Calculated properties

VAl2O4 (Pbcm, orthorhombic) was studied in r2SCAN+U, where its highest magnetic moment on any atom equals 2.10 Bohr magnetons, its net magnetization equals 0.00 T and its energy by which FM order is favored over the best competing order equals -256.1 meV per magnetic atom.

Cu3SF (P1, triclinic) was studied in r2SCAN+rVV10, where its formation energy per atom equals -0.6 eV/atom.